Computed values

B2GP-PLYP-D3(BJ)//ωB97X-D3(BJ) gives the gas-phase dissociative ionization e⁻ + PH2(hmds) → PH(hmds) + H⁺ + 2 e⁻ (hmds: bis(trimethylsilyl)amido) (remark: not checked against measurements) a thermodynamic threshold energy at 0 K of 16.65 eV. HSE06 hybrid DFT gives Mn on the Si site in sinoite (Si₂N₂O) (charge -1, spin 2, about C1 symmetry, nucleus: Si with 1 O at 1.64 Å and 3 N at 1.67 to 1.74 Å, 3.13 Å from the atom with the most spin) (remark: the isotropic part lacks core polarization) an isotropic hyperfine constant a(²⁹Si) of -4.72 MHz and an axial component b of the ²⁹Si hyperfine tensor (A∥ = a + 2b) of -0.53 MHz. PBEsol on HSE06 geometries predicts that N on O's site next to a vacancy of Al in θ-Al2O3 (C2/m) (charge +3, spin 1/2, on the Al site with 4 O at a mean 1.77 Å and the O site with 3 Al at a mean 1.83 Å, about Cs symmetry, nucleus: Al with 6 O at 1.82 to 2.17 Å, 3.08 Å from the atom with the most spin) (remark: the isotropic part lacks core polarization) has a ²⁷Al isotropic hyperfine coupling constant of 6.46 MHz and a b(²⁷Al) = (A∥ − A_iso)/2 of 1.23 MHz. r²SCAN on HSE06 geometries predicts that a pair made of Zn on the Al site and Hf on the Al site in wurtzite AlN (charge +1, spin 1/2, about Cs symmetry, nucleus: N with 4 Al at 1.89 to 1.90 Å, 2.92 Å from the atom with the most spin) has a CQ(¹⁴N) of 0.35 MHz and a Voronoi atomic spin population ρ of 0.053 electrons. r²SCAN+rVV10 gives a 6-layer MoS₂ multilayer stacked AbA BcB CaC AbA CaC AbA from the bottom up (sites lettered from the bottom, anions in capitals) (remark: not checked against measurements) a contribution of layer 5 from the bottom to the conduction band minimum of 0.00 % and a contribution of layer 6 from the bottom to the conduction band minimum of 0.00 %. r2SCAN meta-GGA predicts that HfC (Fm-3m) (in tension along [111], other stresses relaxed) has a lateral strain in the [11̄0] direction at 15% elongation of -2.0 %. optB88-vdW//rev-vdW-DF2 predicts that the reaction Ni(EtCp)2* → Ni(cyclo[C(CHCH3)CHCHCHCH])(EtCp)* + H* on Al/Ni-terminated NiAl(110) precovered with 2.4 (EtCp) per nm² (1.64 nm² cell) (remark: the same calculation in rev-vdW-DF2 missed its lab check on clean surfaces' barriers; the barrier may be too high, as the path starts above the reactants' lowest state; the layer rearranges into a higher form than its reference, and a lower one may exist; the search may have missed a lower arrangement of the layer) has an Ea from the adsorbed reactant of 1.79 eV, a transition-state level on the energy profile, with the gas-phase reactant as zero of 0.59 eV and a TS energy shift, covered minus clean surface, gas-referenced of 0.78 eV. r²SCAN+rVV10 gives cubic zinc-blende Al₀.₆₇Sc₀.₃₃N with 8.33% of the cations substituted by Ca and 8.33% by Hf (stress-free, one quasi-random Al24Sc16Hf4Ca4N48 cell) a crystal volume per cation-sublattice site of 25.10 Å^3. r2SCAN meta-GGA predicts that extra N atom at an interstitial site near the amorphous SiO₂/amorphous InGaZnO₄ interface (1.8 Å into the amorphous InGaZnO4 from interface 2, bonded to 1 Ga + 2 O at charge +3, bonded to 1 In + 1 O + 1 Si + 1 Zn at charge -1) (remark: one site in one model; the glass itself may hold the carrier; the same calculation in HSE06 missed its lab check) has an ε(+1/0) − E_VBM, a-InGaZnO₄ of 1.07 eV. ωB97M-V//r²SCAN+rVV10 with a CCSD(T) cluster correction predicts that the etch step (*O)SiF3 + HF(g) + NH3(g) → *OH + NH3(g) + SiF4(g) (HF breaking the last Si-O back bond, with NH3 as the proton's relay; once the site has reacted with 2 HF) on amorphous SiO₂ surface with 4.1 OH nm⁻² (at a site where one Si atom starts bonded to F at 1.57, F at 1.57, F at 1.57, O at 1.59 Å, 1.45 nm² cell) (remark: not checked against measurements; one patch of a glass that a learned potential made; one site of one small amorphous model; the surface is metastable, as it has a lower form) has a combined desorption energy of the two gas-phase products of 0.91 eV. r²SCAN ΔSCF on r²SCAN+rVV10 geometries predicts that a surface Si atom (bonded to 3 Si, and to C of the adsorbate; 1.9 Å below the adsorbate-free surface's top heavy atom) beside reacted AlMeCl2 (split into AlCl3 (with Cl from the slab, with no bond to the surface) and CH3 (on Si)) on Si(100)-(2×1) with the dangling bond of every dimer atom saturated by one Cl (coverage 0.85 per nm²) (remark: its lab check passed, but had no case like this; other products may be lower) has an EB(Si 2p3/2) (adsorbate-free surface E_vac = 0, calibrated to one experimental line) of 105.21 eV, a Si 2p3/2 BE shift from the substrate signal of 0.29 eV, an initial-state part of BE(Si 2p3/2) − BE(substrate Si 2p3/2) of 0.10 eV and a core-hole screening contribution to the Si 2p3/2 BE shift relative to the substrate signal of 0.19 eV. LAK on r²SCAN geometries gives an O atom (bonded to 3 Ga and 1 Zn at 1.87 to 2.06 Å) in amorphous gallium zinc oxide with an atomic Ga:Zn ratio of 5:1 (defect-free, quenched sample 5) (remark: such values missed their lab check; a learned potential made the glass) a ¹⁷O quadrupolar coupling constant C_Q of -2.58 MHz.